First-principles data

Ni3Si (space group Pm-3m), Ta diffusion by exchange with a vacancy, on Ni's site, paired with a vacancy of Ni, rich limits set by the pure elements or spontaneous vacancies, ignoring other compounds by RPBE on r2SCAN geometries (remark: the same calculation in r2SCAN missed its lab check; an upper bound; diffusion in real samples may be far faster) => diffusion activation energy at the equilibrium vacancy concentration under Ni-rich conditions 2.03 eV, diffusion activation energy at the equilibrium vacancy concentration under Si-rich conditions 1.46 eV